Simulation summary

At the DFT-PBEsol level, a (001) slab of FeSi-type PtAl (7.4 Å slab) shows an electron work function of 4.59 eV.
According to rev-vdW-DF2, a (100)-oriented slab of TaWGe₂Si₂ (around 8 Å in thickness, indices relative to the ordered structure's axes, outermost Ge exchanged for Pt) has an electron work function of 5.06 eV.
According to DFT-r2SCAN, a (0001) slab of hexagonal ordered In₀.₂₅Al₀.₇₅ (P6₃/mmc, No. 194) (12.8 Å slab) has an electron work function of 4.04 eV.
At the DFT-PBEsol level, the (001) surface of rutile MoO2 (P42/mnm) (7.9 Å film) shows an electron work function of 4.05 eV. Experiment gives MoO2 (P21/c) a work function of 5.9 eV (photoemission spectroscopy).
According to DFT-PBE, a (101) slab of tetragonal LaRu₂P₂ (I4/mmm, No. 139) (3.8 Å slab) has an electron work function of 4.37 eV.
According to DFT-PBEsol, a (001) slab of FeSi-type CrSi (4.5 Å slab) has an electron work function of 4.66 eV. When CrSi (P213) is measured, the work function is 3.47 eV (298 K).
At the DFT-r2SCAN level, the (110) surface of VTaC2 (P4/mmm) (6.5 Å film) shows an electron work function of 3.76 eV.
According to DFT-PBE, a (100) slab of tetragonal NaMnP (P4/nmm, No. 129) (7.5 Å slab) has an electron work function of 3.29 eV.
At the DFT-PBEsol level, a (112̄0) slab of trigonal NbAlN₂ (P3̄m1, No. 164) (5.8 Å slab) shows an electron work function of 3.53 eV.
According to SCAN, a (100)-oriented slab of ordered W₀.₅Mo₀.₅Si₂ (thickness ≈ 8 Å, indexed as {001} in the underlying tetragonal cell) (remark: doubtful) has an electron work function of 4.69 eV.
At the DFT-PBE level, a (112̄0) slab of rhombohedral ordered SnS₀.₅Se₀.₅ (R3̄m, No. 166) (6.3 Å slab) shows an electron work function of 4.17 eV.
At the DFT-PBEsol level, a (100)-oriented slab of ordered NiGe₀.₅Si₀.₅ (thickness ≈ 9 Å, Pd substituted for the outermost Ge) shows an electron work function of 4.88 eV.